formula, symmetry, case, functional, remark, ideal work of separation to form two relaxed surfaces [J/m^2]
Rh, Fm-3m, "cleavage through a sheet of Sn on Rh sites in the (111) plane, 4.0 Sn per nm² or 1 per 4 primitive cells of the plane, neutral cell, cut between atomic planes 2.19 Å apart", RPBE on rescaled r2SCAN geometries, not checked against measurements, 2.95
Cu, "Fm-3m, cubic", "decohesion at a (111) layer of bismuth atoms substituting for copper, Bi areal density 6.03 nm⁻², i.e. 1 per 3 in-plane primitive cells, uncharged cell, interlayer spacing 2.06 Å at the cut", RPBE on rescaled r2SCAN geometries, not checked against measurements; the guests by themselves already part the crystal, 0.588
Mo, "Im-3m, cubic", "decohesion at a (100) layer of gold atoms substituting for molybdenum, Au areal density 2.52 nm⁻², i.e. 1 per 4 in-plane primitive cells, uncharged cell, interlayer spacing 1.58 Å at the cut", PBEsol on rescaled r2SCAN geometries, not checked against measurements; may be of another magnetic state, 5.96
Ru, "P6₃/mmc, hexagonal", "decohesion at a (0001) layer of rhodium atoms substituting for ruthenium, Rh areal density 3.95 nm⁻², i.e. 1 per 4 in-plane primitive cells, uncharged cell, interlayer spacing 2.13 Å at the cut", PBEsol on rescaled r2SCAN geometries, not checked against measurements, 5.90